Calculated properties

FeSc2TaS6 (Imma) was studied in r²SCAN+rVV10, where its total magnetic moment per atom equals 0.00 μB per atom. GeSiN2S (C2) was studied in r²SCAN+rVV10, where its total magnetic moment per atom equals 0.00 μB per atom.